Computed values

When the reaction Ru(EtCp)2* → Ru(EtCp)* + (EtCp)* on Ru(0001) precovered with 3.8 CO per nm² (1.59 nm² cell) is calculated with RPBE//rev-vdW-DF2 (remark: the clean surface's value is doubtful; the saddle is mainly another motion than the bond's breaking), the energy of the transition state less that on the clean surface, both relative to the gas is -0.41 eV.

When Ir(hfac)(CO)2* → Ir(CF3C(O)CC(CF3)O)(CO)2* + H* on Ir(211) at 2.2 B per nm² precoverage (1.82 nm² cell, hfac: hexafluoroacetylacetonate) is calculated with r²SCAN+rVV10//rev-vdW-DF2 (remark: the same calculation in rev-vdW-DF2 missed its lab check on clean surfaces' barriers; it binds differently on the clean surface), the energy of the transition state less that on the clean surface, both relative to the gas is 0.52 eV.